DFT results

GGA-PBEsol run on CuCrO2 (C2/m), +1.6% uniaxial strain along [001] (remark: doubtful) finished: hole effective mass mh* harmonically averaged over directions = 2.625 m0
TASK run on zinc-blende boron monophosphide (F4̄3m, No. 216) finished: hole effective mass mh* harmonically averaged over directions = 0.230 m0
GGA-PBE run on GaO₁₀Sb₄V (Cm, No. 8), biaxial ε∥ = -2.4%, (001) plane (remark: doubtful) finished: hole effective mass mh* harmonically averaged over directions = 2.757 m0
rev-vdW-DF2 run on CdMg₂Se₈Sn₅ (Pm, No. 6) (remark: doubtful) finished: hole effective mass mh* harmonically averaged over directions = 1.193 m0